Computed values

At the DFT-r2SCAN level, Ba<sub>2</sub>SrMnReO<sub>8</sub> (R3m) shows a DOS within ~0.4 eV of E<sub>F</sub> of 0.344 states/eV per atom, a DOS spin polarization near E<sub>F</sub> of 99.93 %, an ω<sub>max</sub>(Γ) of the simulation cell of 874.9 cm⁻¹ and a maximum local spin moment of 1.960 μ_B. At the r2SCAN+D3(BJ) level, CaCdF<sub>2</sub>Cl<sub>2</sub> (P2/m) shows a heat of formation of -2.73 eV/atom. According to PET-OMat-S (machine-learned potential), Ta<sub>2</sub>VMo<sub>3</sub> (P4/mmm) (remark: without LO-TO splitting) has an ω<sub>max</sub>(Γ) of 287 cm⁻¹. At the DFT-r2SCAN level, BeCdHgZnS<sub>4</sub> (Pm) shows a polycrystalline transverse sound velocity of 2.289 km/s and a Debye temperature from elastic constants of 277.6 K. According to DFT-r2SCAN, KYSe2 (P-3m1) has a crystal density of 4.026 g/cm3, a mean nearest-neighbour (NN) spacing of 3.003 angstrom, a lattice parameter a of 4.165 angstrom, a lattice constant c of 7.851 angstrom and a mean bond length between the Y site and its 6 nearest neighbours of 2.889 angstrom. According to DFT-r2SCAN, TaTi<sub>2</sub>W<sub>3</sub>C<sub>3</sub> (P3m1) has a DOS within ~0.2 eV of E<sub>F</sub> of 0.407 states/eV per atom. At the PET-OMAD-S (machine-learned potential) level, Hf<sub>2</sub>MoN<sub>3</sub> (Immm) shows a volume of 10.9 Å^3/atom. At the DFT-r2SCAN level, YTiNi<sub>4</sub>Ga<sub>2</sub> (P-6m2) shows a phonon-limited in-plane resistivity ρ<sub>ab</sub> at 300 K of 25.44 micro-ohm cm, a phonon resistivity ρ<sub>ph</sub> parallel to c at T = 300 K of 74.25 micro-ohm cm, a dimensionless electron–phonon coupling λ<sub>el</sub>-ph of 0.477 and an electron mean free path at 300 K of 4.174 nm. At the WC level, PdAu<sub>4</sub>Sn (C2/m) (biaxial ε<sub>∥</sub> = +2.25%, (010) plane) shows a DOS within ~0.2 eV of E<sub>F</sub> of 0.356 states/eV per atom. According to PET-OMAD-S (machine-learned potential), MgAs2 (I4122) has a volume of 23.7 Å^3/atom. In the lab, Mg0.5Zn0.5O (alloy) shows a band gap of 4.5 eV (film). According to RS-DDH, ordered Mg<sub>0.5</sub>Zn<sub>0.5</sub>O (R-3m) (under +1.8% shear between [0001] and [11-20]) has a calculated E<sub>g</sub> of 5.14 eV. At the DFT-HSE06 level, Li2HfZnIn2 (I4mm) shows a heat of formation of -0.24 eV/atom. At the EAM (force field) level, Ni<sub>2</sub>Ag<sub>3</sub> (R-3m) (remark: without LO-TO splitting) shows an ω<sub>max</sub>(Γ) of 218 cm⁻¹. According to DFT-PBEsol, TiAuZn<sub>2</sub> (P4/mmm) has a second-order elastic constant C<sub>13</sub> of 109.6 GPa, a second-order elastic constant C<sub>33</sub> of 159.6 GPa, a second-order elastic constant C<sub>44</sub> of 71.23 GPa and a Hill-averaged Poisson ratio of 0.356. According to DFT-PBEsol, Sc<sub>2</sub>Co<sub>5</sub>IrB<sub>4</sub> (Cmmm) has a volume of 10.4 Å^3/atom. When ZnSe (F-43m) is measured, the formation enthalpy is -38 kcal/mol, or -0.824 eV/atom (298 K). According to DFT (LDA), ZnSe (zinc selenide) has a heat of formation of -0.67 eV/atom.